[PBE0] PbTlF₃ [R3c]: calculated least direct gap = 5.72 eV, density = 7.44 g/cm³, energy above competing phases = 17 meV/atom